Calculated properties

| Formula | Space group | Case | Method | Remark | Result |
|---|---|---|---|---|---|
| wurtzite GaN with compensating vacancies on 4.17% of the cation sites and compensating vacancies on 4.17% of the N sites | - | stress-free, Ga46N46 cell, uniform polarization reversal through the layered hexagonal structure | DFT (PBEsol) | the same calculation in r2SCAN+rVV10 missed its lab check; real films switch at far lower fields | intrinsic Ec from the steepest slope of the path (forward) 37.9 MV/cm; theoretical intrinsic coercivity from the steepest slope of the polarization-reversal path, backward 37.9 MV/cm |
| the gas-phase reaction [MoOF4]2 → 2 MoOF4 | - | - | a collision-limit estimate on ωB97M(2)//PBE0-D3(BJ) | not checked against measurements | log10 of an upper bound on the high-pressure rate constant in s⁻¹ at 200 °C 11.0; log10 of an upper bound on the high-pressure rate constant in s⁻¹ at 300 °C 12.3 |
| amorphous Si3N4 with 4.3 NH2 and 4.3 NH per nm² | - | reaction C3H7Cl2Si* + H2O → C3H8Cl2OSi + H* at a full inhibitor layer of trichloro(propyl)silane (bound by Si(nPr)Cl3 + H* → SiC3H7Cl2* + HCl; 2.6 per nm²), 1.16 nm² cell, gas at 10 Pa | transition-state theory on rev-vdW-DF2//r2SCAN+rVV10 | r2SCAN+rVV10 missed its lab check on layers' densities and losses; a higher saddle may lie on the way; its edge-sharing tetrahedra may be unusually reactive; one patch of a glass that a learned potential made; the loss may only thin the layer; the slab has a lower form | log10 of net reaction events per site per second at 150 °C, disregarding competing reactions -8.6; log10 of net reaction events per site per second at 250 °C, disregarding competing reactions -6.9; log10 of net reaction events per site per second at 350 °C, disregarding competing reactions -5.6; log10 of net reaction events per site per second at 450 °C, disregarding competing reactions -4.7 |
| vacuum-separated ZrO2 (001) slab containing 6 cation planes and constructed from the non-centrosymmetric orthorhombic structure (space group Pca2_1) | - | polar axis [001], (1×2) surface cell of 53 Å² with 1 × (F⁻ adsorbed on the P+ surface, F substituted for O on the P− surface) | HSE06 on r2SCAN+rVV10 geometries | not checked against measurements; the k-mesh can miss a band edge | ionization potential of the positively poled surface 8.94 eV; VBM depth below the vacuum level of the negative polar face 8.41 eV; P+ surface electron affinity 3.81 eV; Eea (negatively polarised face) 3.28 eV; theoretical bandgap (counting any surface states) 5.13 eV |
| Cl-atom loss on electron ionization of gaseous RhF2Cl (products: RhF2⁺ + Cl + 2 e⁻) | - | - | PBE0-D3(BJ)//ωB97X-D3(BJ) | not checked against measurements | 0 K thermochemical threshold energy 12.78 eV |
| methylated a-SiO2 slab modeling SiOCH, bearing 2.8 Si-CH3 groups and 1.4 OH groups per nm² | - | reaction C3H9Si* + H2 → C3H10Si + H* at a full inhibitor layer of (dimethylamino)trimethylsilane (bound by SiMe3(NMe2) + H* → SiC3H9* + C2H7N; 0.7 per nm²), cell footprint 1.45 nm² | r2SCAN+rVV10 | one patch of a glass that a learned potential made; the slab may have a lower form | final-state (FS) bond length of the new H–O bond 0.96 Å |
| gas-phase reaction Zr(CH3O)(MeCp)2(CH3) → Zr(MeCp)2(CH3) + CH3O | - | - | optB88-vdW//PBE0-D3(BJ) | not checked against measurements | enthalpy change for the reaction at 298 K 424.5 kJ/mol |
| BuPO3H2 adsorbed on hydroxylated anatase TiO2(001), with 4.7 terminal OH per nm² | - | coverage 0.78 per nm², intact | ωB97M-V//r2SCAN+rVV10 | not checked against measurements; the real surface's reconstruction is left out | ΔE_ads (negative means binding) -1.78 eV |
| Er-doped wurtzite GaN with Er on 33.3% of cation sites | - | zero stress, one Ga32Er16N48 special quasirandom structure (SQS) | r2SCAN+rVV10 | - | average Born effective charge of Ga perpendicular to the c axis 2.72 e; mean Z*∥(Ga), parallel to c 2.79 e; average Born effective charge of Er perpendicular to the c axis 3.00 e; mean Z*∥(Er), parallel to c 3.32 e; average Born effective charge of N perpendicular to the c axis -2.81 e; mean Z*∥(N), parallel to c -2.97 e |
| reaction Si2* → 2 Si* on Si-terminated PtSi(011) (axes b < a < c) | - | - | harmonic transition-state theory on RPBE//rev-vdW-DF2 | - | log10(kf/s⁻¹) at 200 °C 7.5; log10(kf/s⁻¹) at 300 °C 8.5; log10(kf/s⁻¹) at 400 °C 9.2; common logarithm of the rate constant of the back reaction in s⁻¹ per site, at 300 °C and unit coverages 9.1 |
| interstitial O in amorphous In-Ga oxide (In:Ga = 2:1) | - | charge -1, with O bonded to Ga at 1.88 Å, In at 2.17 Å | r2SCAN meta-GGA | a learned potential made the glass; a lower form of another sort isn't counted | atoms-in-molecules (AIM) charge on that oxygen atom -0.99 e |
| gas-phase reaction Si(NMe2)(OMe)3 → Si(OMe)3 + NMe2 | - | - | r2SCAN-D4//PBE0-D3(BJ) | not checked against measurements | bond dissociation enthalpy, ΔH_298 390.0 kJ/mol |
| the reaction Ru(acac)2(CO)2* → Ru(acac)(CO)2* + acac* on Ru(0001) precovered with 7.5 H per nm² | - | 1.59 nm² cell, acac: acetylacetonate | r2SCAN+rVV10//rev-vdW-DF2 | the same calculation in rev-vdW-DF2 missed its lab check on clean surfaces' barriers; any barrier to entering the layer is left out; the saddle is mainly another motion than the bond's breaking | transition-state level on the energy profile, with the gas-phase reactant as zero -2.44 eV |
| zinc-blende GaAs | F-43m | F on As's site, charge +1, spin 1/2, about Cs symmetry, nucleus: As with 4 Ga at 2.45 Å, 6.19 Å from the atom with the most spin, mean of 2 alike | HSE06 hybrid DFT | this charge is never the stable one; the isotropic part lacks core polarization; in a test radical the isotropic part was over 25% off the all-electron value | ⁷⁵As principal hyperfine coupling constant of smallest magnitude 35.9 MHz; ⁷⁵As principal hyperfine coupling constant of intermediate magnitude 36.9 MHz; arsenic-75 hyperfine tensor eigenvalue with the largest absolute value 53.6 MHz |
| (11-20) 180° domain wall in wurtzite AgI | - | armchair IDB, +3% biaxial strain in the c-plane | r2SCAN meta-GGA | not checked against measurements | domain-wall energy 29.8 mJ/m²; ΔE‡ for a one-step displacement of the whole domain wall, per wall area 18.8 mJ/m²; polarization change across the domain wall 37.0 μC cm⁻² |
| (2×1) phase of H-covered Si(001) | - | band of the Si-H stretch of SiH bonded to two Si (one mode per cell) at the reacting site after the step H* + H* → H2(g) (with both atoms from the first of two neighbouring top atoms that aren't dimerised (SiH-H and SiH-H); each site atom also has an outer H), cell covering 2.4 square nanometres | DFT (PBEsol) | not checked against measurements; the product may have lower forms; rough, from few k-points | infrared intensity per cell, sum of the two in-plane polarizations 8.8 km/mol |